low quartz (silicon dioxide), defect pair of an arsenic-for-silicon substitution and a gallium-for-silicon substitution (As_Si–Ga_Si), global-minimum configuration found for each charge state by r2SCAN meta-GGA (remark: the pair may not be bound; its two charges lie on unlike sites or axes; not checked against measurements) → transition level above valence band (0/-2) 4.52 eV, pressure coefficient of the transition level's height above the valence band (0/-2) 60 meV/GPa, pressure coefficient of the transition level's depth below the conduction band (0/-2) 33 meV/GPa
ScAl7N8 (Cm), Au on Al's site, an ordered alloy, on the 2a site with 4 N neighbours at a mean 1.91 Å by DD-RSH-CAM (remark: spin-orbit coupling matters here, and is left out; less sure for a partly filled d or f shell) → transition level above valence band (+1/0) 1.53 eV, transition level below conduction band (+1/0) 4.48 eV, transition level above valence band (0/-1) 2.34 eV, transition level below conduction band (0/-1) 3.67 eV, transition level above valence band (-1/-2) 2.95 eV, transition level below conduction band (-1/-2) 3.06 eV
3C-carborundum (#216), tungsten-for-silicon substitution (W_Si), 3C polytype, charge +1, spin 1/2, about D2d symmetry, nucleus: C with 4 Si at 1.87 to 1.89 Å, 4.77 Å from the atom with the most spin, mean of 8 alike by HSE06 hybrid DFT → isotropic ¹³C hyperfine coupling a 3.53 MHz, axial ¹³C hyperfine coupling b (A∥ = a + 2b) 0.40 MHz, net spin on the atom (in its Voronoi cell) 0.003 electrons, net p spin on the atom (in its PAW sphere) 0.001 electrons
C (Fd-3m), interstitial N, net spin 0 μB at charge +1 and 1 μB at charge 0 by HISS (remark: such values missed their lab check) → relaxation energy (charge +1, from the geometry of charge 0) 0.11 eV, Huang Rhys factor (charge +1, from the geometry of charge 0) 1.2, effective phonon energy (charge +1, along the +1/0 configuration coordinate) 91 meV, relaxation energy (charge 0, from the geometry of charge +1) 0.12 eV, Huang Rhys factor (charge 0, from the geometry of charge +1) 1.3, effective phonon energy (charge 0, along the +1/0 configuration coordinate) 96 meV
rutile GeO2 (P42/mnm), Cl on O's site next to a vacancy of O, in the lowest form on its migration path by GGA-PBEsol (remark: the pair may not be bound; a rival form or path lies close; not checked against measurements) → lowest principal value of the elastic dipole (positive if it expands the crystal) (charge +3, Fermi level at the valence band top) 18.8 eV, middle principal value of the elastic dipole (positive if it expands the crystal) (charge +3, Fermi level at the valence band top) 23.9 eV, highest principal value of the elastic dipole (positive if it expands the crystal) (charge +3, Fermi level at the valence band top) 25.7 eV
pristine molybdenum (110) substrate, C atom (bonded to 2 H, N and C; C-N 1.47 Å, C-C 1.52 Å; one of 5 alike) of intact adsorbed Hf(NEt2)4, 0.65 nm⁻² coverage by r²SCAN ΔSCF on r²SCAN+rVV10 geometries (remark: not checked against measurements) → core-level C 1s binding-energy shift (relative to C bonded to 2 H, N and C in gaseous Hf(NEt2)4, a mean over 8 such atoms, after adding the adsorbate-free surface's work function) -0.37 eV, initial-state part of the C 1s shift (relative to C bonded to 2 H, N and C in gaseous Hf(NEt2)4, a mean over 8 such atoms, after adding the adsorbate-free surface's work function) 2.09 eV, final-state (screening) part of the C 1s shift (relative to C bonded to 2 H, N and C in gaseous Hf(NEt2)4, a mean over 8 such atoms, after adding the adsorbate-free surface's work function) -2.46 eV
one N2 molecule on free-standing monolayer 1H-MoS2 with a vacancy of one Mo and three of its S neighbours (cut from the upper face), chemisorbed by r²SCAN+rVV10 (remark: the defect has reconstructed, with an atom moved to another site; one such state, which may not be the lowest) → height of its centre of mass above the sheet's mid-plane 2.28 Å, lateral distance of its centre of mass from the defect's centre 1.88 Å, acute angle between the molecule's axis and the sheet's normal 31 degrees, Bader charge of the molecule -0.12 e, shortest distance from the molecule's N to the sheet's Mo 2.21 Å, N-N bond length in the molecule 1.106 Å
aqueous Y(OH)2(H2O)-OY(OH)2(H2O) + HF2⁻ reaction (Y–O cleavage, Y2O3 cluster model), with 3 extra explicit water molecules and 1 M etchant, route where the new group first attaches to the metal by r²SCAN-D4/SMD//B3LYP-D4 (remark: this method missed its lab check; the change with temperature is unreliable; the metal has fewer neighbors than in many solids, so may react far more easily than its film; the metal may hold too few waters; ωB97M-V's barriers on metals are below measured ones; forms with a further bridge, which can be much lower, were left out) → log10 of the Eyring rate per bond in s⁻¹ (80 °C, 1 mol/L of etchant) 8.1
amorphous InGaZnO4 with a surface OH density of 6.9 nm⁻², band of the Ga-O stretch of OH bonded to Ga (the lower in wavenumber of 2 such; one mode per cell) at the reacting site before the step O-H* + O-ZnEt* → (O)2Zn* + C2H6 (earlier: ZnEt2 binds at O-H and loses Et as C2H6), computational cell 1.2 nm² in area by GGA-PBEsol (remark: one small patch, and a learned potential made the glass) → mean length of the stretching bonds 1.829 Å
indium zinc oxide (amorphous, 5 In per 1 Zn), O atom (bonded to 3 In at 2.09 to 2.10 Å), quenched sample no. 3, free of defects by HSE06 on r²SCAN geometries (remark: such values missed their lab check; a learned potential made the glass) → quadrupole coupling C_Q of ¹⁷O 5.40 MHz
substitutional W on an Ga site with added H near the amorphous SiO2/amorphous InGaZnO4 interface, 0.3 Å deep in a-InGaZnO4, measured from interface 1 by HSE06 hybrid DFT (remark: one site in one model; the passivant doesn't stay bonded at the defect; its depth differs with its charge; not checked against measurements) → binding energy (positive if bound) relative to interstitial H 6.0 Å into the amorphous InGaZnO4 (Fermi level at the CBM of amorphous InGaZnO4) 0.32 eV
gallium(III) nitride, defect pair of a boron-for-gallium substitution and a manganese-for-gallium substitution (B_Ga–Mn_Ga), charge +1, C1 symmetry, local vibrational mode: the highest of 10 by r2SCAN meta-GGA (remark: may lie within the host's longitudinal optical band) → isotope shift of the harmonic wavenumber (¹⁰B in place of ¹¹B at the defect's B) 16.6 cm-1
In-site-doped In2O3 (Ia-3) with [Ti]/([Ti] + [In]) = 1.56% (4.8×10²⁰ cm⁻³), charge-neutral periodic doping, site bonded to 6 oxygen atoms, cell fixed to the undoped r2SCAN lattice, dopant site symmetry 2, no spin-orbit interaction by LAK on r²SCAN geometries (remark: not checked against measurements; another form is close in energy, and other methods may prefer it) → shift of the valence band edge on doping (aligned at the host's cores) -0.017 eV, spectral weight kept by the valence band edge 96 %, share of the valence band edge on Ti 0.0 %, shift of the conduction band edge on doping (aligned at the host's cores) 0.022 eV, spectral weight kept by the conduction band edge 99 %, share of the conduction band edge on Ti 0.3 %
gas-phase dissociation VH(OEt)3⁻ → VH(OEt)2 + OEt⁻ by ωB97M-V//ωB97X-D3(BJ) (remark: not checked against measurements) → dissociation energy at 0 K 3.28 eV
N_O point defect close to the interface of amorphous HfO2 on amorphous InGa3Zn2O8, at a depth of 6.4 Å in amorphous InGa3Zn2O8 from interface 1, with 2 Ga and 1 In nearest neighbors by HSE06 hybrid DFT (remark: one site in one model) → net spin moment (charge state 0) 1 μB, length of the N atom's shortest bond, to Ga (charge state 0) 1.905 Å, intrinsic atomic orbital (IAO) charge of the N atom (charge state 0) -0.62 e, largest Hirshfeld spin of one atom, on N (charge state 0) 0.78 μB
O migration (outward) at NbSi2(10-12) (Si termination), oxygen at 1.0 atoms/nm², resurfacing from the most favorable site at most 2.15 Å deep to the most favorable surface site by RPBE + harmonic transition-state theory on rescaled rev-vdW-DF2 geometries and vibrations (remark: not checked against measurements; the saddle leads to a state with a displaced host atom) → log10 of the rate constant in s⁻¹ (200 °C) 12.3, log10 of the rate constant in s⁻¹ (300 °C) 12.3, log10 of the rate constant in s⁻¹ (400 °C) 12.4